Pd2Si [Pnnm] (at 5 GPa) was studied in r2SCAN meta-GGA, where its longest center-to-vertex distance in the Si coordination polyhedron equals 2.806 angstrom and its relative volume change equals -3.455 %. Within PET-OMat-S (machine-learned potential), orthorhombic Co3NiSi8 [Pmmm] is found to have a cell volume per atom of 13 Å3/atom.